Task: estimate the r²SCAN result for trigonal TaWC (P3m1).
Answer: volume 13.1 Å³ per atom